Simulation summary

## phosphoryl nitride (PON) (I4̄3m)
DFT (r2SCAN) results
density: 1.85 g/cm^3
decomposition energy (negative if stable): 17 meV atom⁻¹
cohesive energy E_c: 4.94 eV atom⁻¹

## SnTi₃O₈ (Immm)
r2SCAN+rVV10 results
net magnetic moment μ: 0.00 μB per atom

## Ge₃Te₄ (R3̄m)
G₀W₀@r2SCAN results
G0W0 electron lifetime at 2 eV: 15.5 fs
electron IMFP at 2 eV (G0W0): 7.3 nm
electron IMFP at 5 eV (G0W0): 1.6 nm
inelastic lifetime τ of 2 eV holes in the G0W0 approximation: 5.1 fs
G0W0 hole inelastic mean free path at 2 eV: 3.2 nm

## ordered NiSb₀.₅As₀.₅ (Pmmn), spin-orbit: if heavy
the Boltzmann equation for a metal (r2SCAN, scaled by Ziman's formula, with PBEsol's spin-orbit correction) results
r2SCAN Ziman electron-phonon resistivity at 77 K, SOC-corrected where applicable: 2.60 uOhm cm

## chalcopyrite lithium indium ditelluride
r2SCAN+rVV10 with the gap of HSE06, with independent particles results
largest principal static electronic refractive index n(0): 2.57
single-oscillator energy E_0: 4.6 eV

## ordered Sn₀.₅Ge₀.₅Se (Cm)
DFT (r2SCAN) results
net magnetic moment μ: 0.00 μB per atom

## AlAu₅Sc₂ (P4/mmm)
DFT (r2SCAN) results
density: 12.73 g/cm^3
decomposition energy (negative if stable): 141 meV atom⁻¹
cohesive energy E_c: 4.21 eV atom⁻¹
density of states at the Fermi energy: 0.56 per eV per atom

## GaCd₂CuTe₄ (I4̄)
r2SCAN+rVV10 results
mean atomic volume: 30.5 Å^3/atom